First-principles data

We ran HSE on an O vacancy with added 2 H near the interface of Al2O3 on GaN(0001) (2.7 Å into the amorphous Al2O3 from interface 1, the Ga face, (0001), of GaN against Al2O3) (remark: one site in one model) and found that its net spin polarization N↑ − N↓ in charge state +1 is 1 μ_B and its peak single-atom spin from Hirshfeld population analysis, on H, in the +1 charge state is 0.33 μ_B.

When free-standing graphene with a Stone-Wales defect and one N atom (at the transition state for passing through) is calculated with rev-vdW-DF2 on r2SCAN+rVV10 geometries (remark: bonds of the sheet break open), the total magnetic moment μ_tot (spin contribution) is 0.96 μ_B.

When the C interstitial near the Al2O3/4H-SiC(0001) interface (4.0 Å into the amorphous Al2O3 from interface 2, the C face, (000-1), of 4H-SiC against Al2O3, bonded to 1 Al + 2 O at charge +2, bonded to 5 Al at charge -4) is calculated with HSE (remark: one site in one model; its depth differs with its charge), the net spin polarization N↑ − N↓ in charge state -3 is 1 μ_B, the nearest-neighbour distance of the C atom (C–Al), q = -3 is 1.913 Å, the intrinsic atomic orbital charge, C atom, q = -3 is -0.94 e and the peak single-atom spin from Hirshfeld population analysis, on C, in the -3 charge state is 0.61 μ_B.

We ran HSE06+D3(BJ) on S-on-O substitution near the interface between an amorphous Al2O3 overlayer and a MoS2 monolayer (6.6 Å into the amorphous Al2O3 from interface 1, at a site bonded to 3 Al) (remark: one site in one model) and found that its net spin polarization N↑ − N↓ in charge state +2 is 0.00 μ_B, its nearest-neighbour distance of the S atom (S–O), q = +2 is 1.628 Å and its intrinsic atomic orbital charge, S atom, q = +2 is 0.29 e.

We ran rev-vdW-DF2 on r2SCAN+rVV10 geometries on a lone F atom on free-standing monolayer h-BN with a four-atom defect hole consisting of one B site and its three neighbouring sites (where it lands) (remark: bonds of the sheet break open) and found that its total magnetic moment μ_tot (spin contribution) is 1 μ_B.

When an O vacancy with added 2 F near the interface of SiO2 on Si0.75Ge0.25(001) strained to Si (5.6 Å into the amorphous SiO2 from interface 1) is calculated with HSE (remark: one site in one model; its depth differs with its charge), the net spin polarization N↑ − N↓ in charge state 0 is 0.00 μ_B.

We ran HSE on substitutional N on an O site with added F near the amorphous HfO2/amorphous In2O3 interface (2.3 Å into the amorphous In2O3 from interface 1) (remark: one site in one model) and found that its net spin polarization N↑ − N↓ in charge state +4 is 0.00 μ_B.

We ran HSE on an O vacancy with added N near the interface of amorphous HfO2 on amorphous InGa3Zn2O8 (0.2 Å into the amorphous HfO2 from interface 1) (remark: one site in one model) and found that its net spin polarization N↑ − N↓ in charge state +5 is 0.00 μ_B, its nearest-neighbour distance of the N atom (N–O), q = +5 is 1.207 Å and its intrinsic atomic orbital charge, N atom, q = +5 is 0.34 e.

When an N vacancy near the pseudomorphic Al0.5Ga0.5N/GaN(0001) interface (3.5 Å into the Al0.5Ga0.5N from interface 1, the Ga face, (0001), of GaN against Al0.5Ga0.5N, at a site bonded to 2 Al + 2 Ga) is calculated with HSE (remark: one site in one model), the net spin polarization N↑ − N↓ in charge state +2 is 1 μ_B, the smallest Ga-Ga interatomic distance across the vacant site (charge state +2) is 3.50 Å and the peak single-atom spin from Hirshfeld population analysis, on Ga, in the +2 charge state is 0.17 μ_B.

We ran HSE on an P atom on the Si site of a Si dangling bond backed by three N, near the interface of Si3N4 on the polar faces of Al0.25Ga0.75N (5.1 Å into the amorphous Si3N4 from interface 2, the N face, (000-1), of Al0.25Ga0.75N against Si3N4) (remark: one site in one model) and found that its net spin polarization N↑ − N↓ in charge state -1 is 1 μ_B, its nearest-neighbour distance of the P atom (P–N), q = -1 is 1.673 Å, its intrinsic atomic orbital charge, P atom, q = -1 is 0.65 e and its peak single-atom spin from Hirshfeld population analysis, on P, in the -1 charge state is 0.49 μ_B.

When the O interstitial near the SiO2/4H-SiC(1-100) interface (5.5 Å into the 4H-SiC from interface 2, bonded to 1 C + 1 Si at charge 0, bonded to 4 Si at charge -2) is calculated with HSE (remark: one site in one model), the net spin polarization N↑ − N↓ in charge state -1 is 1 μ_B, the nearest-neighbour distance of the O atom (O–C), q = -1 is 1.396 Å, the intrinsic atomic orbital charge, O atom, q = -1 is -0.69 e and the peak single-atom spin from Hirshfeld population analysis, on Si, in the -1 charge state is 0.16 μ_B.

We ran HSE on V_O + N near the Al2SiO5/GaN(0001) interface (0.8 Å into the amorphous Al2SiO5 from interface 1, the Ga face, (0001), of GaN against Al2SiO5) (remark: one site in one model) and found that its net spin polarization N↑ − N↓ in charge state +2 is 1 μ_B, its nearest-neighbour distance of the N atom (N–O), q = +2 is 1.385 Å, its intrinsic atomic orbital charge, N atom, q = +2 is -0.30 e and its peak single-atom spin from Hirshfeld population analysis, on N, in the +2 charge state is 0.64 μ_B.

When an O vacancy with 2 N in place of 2 O beside it near the interface of orthorhombic Hf0.5Zr0.5O2(100) on amorphous Al2O3 (0.0 Å into the amorphous Al2O3 from interface 1) is calculated with HSE (remark: one site in one model; involves a charge at which two N have bonded as N2 or its anion), the net spin polarization N↑ − N↓ in charge state +3 is 1 μ_B and the peak single-atom spin from Hirshfeld population analysis, on N, in the +3 charge state is 0.46 μ_B.

When the hydrogen interstitial (H_i) in the vicinity of the monolayer MoS2/a-SiO2 interface (0.4 Å into the monolayer MoS2 from interface 2, bonded to 1 O at charge +1, bonded to 1 S at charge -1) is calculated with HSE06+D3(BJ) (remark: one site in one model), the net spin polarization N↑ − N↓ in charge state +1 is 0.00 μ_B, the nearest-neighbour distance of the H atom (H–O), q = +1 is 1.003 Å and the intrinsic atomic orbital charge, H atom, q = +1 is 0.39 e.

When a Ga vacancy near the interface of Al2O3 on As-terminated In0.5Ga0.5As(001) (5.4 Å into the In0.5Ga0.5As from interface 2, the lower As-terminated (001) face of In0.5Ga0.5As against Al2O3, at a site bonded to 4 As) is calculated with HSE (remark: one site in one model; the defect moves or rebonds away from this site), the net spin polarization N↑ − N↓ in charge state 0 is 1 μ_B, the smallest As-As interatomic distance across the vacant site (charge state 0) is 2.48 Å and the peak single-atom spin from Hirshfeld population analysis, on In, in the 0 charge state is 0.20 μ_B.

When interstitial O near the interface of amorphous HfO2 on amorphous Al2O3 (5.8 Å into the amorphous HfO2 from interface 1, bonded to 3 Hf + 1 O at charge +2, bonded to 4 Hf at charge -2) is calculated with HSE (remark: one site in one model), the net spin polarization N↑ − N↓ in charge state 0 is 0.00 μ_B, the nearest-neighbour distance of the O atom (O–O), q = 0 is 1.446 Å and the intrinsic atomic orbital charge, O atom, q = 0 is -0.42 e.